Task: estimate the SCAN result for Al$_4$PdSi (R$\bar{3}$m, No. 166).
Answer: density of states within about 0.2 eV of the Fermi energy 0.301 states/eV per atom

Q: What does LDA+SOC give for PdAu3 (I4/mmm)?
A: The density of states within about 0.2 eV of the Fermi energy is 0.336 states/eV per atom.

Task: estimate the SCAN result for Hg$_3$MgO$_4$ (P$\bar{4}$3m, No. 215).
Answer: density of states within about 0.2 eV of the Fermi energy 0.204 states/eV per atom

Task: estimate the DFT-PBEsol result for CdNaCs$_2$F$_6$ (Fm$\bar{3}$m, No. 225) (at 4 GPa) (remark: doubtful: the average over energy may be far from the value at the Fermi level itself, and can even change the other way).
Answer: density of states within about 0.2 eV of the Fermi energy 0.833 states/eV per atom